{"compound": "Ga–Sb bond cleavage in Ga(OH)₂(H₂O)-SbH₂ (a cluster model of GaSb) by HCl in aqueous solution", "system": "3 additional explicit water molecules, 1 M preassociated etchant, incoming ligand binds to the metal first", "method": "ωB97M-V/SMD//B3LYP-D4", "remark": "this method missed its lab check; the metal has fewer neighbors than in many solids, so may react far more easily than its film; the metal may hold too few waters; ωB97M-V's barriers on metals are below measured ones", "Gibbs energy barrier at 25 °C (largest rise from the reactants or any minimum reached first) [kJ/mol]": 101.2, "log10 of the Eyring rate per bond in s⁻¹ (25 °C, 1 mol/L of preassociated etchant)": -4.9}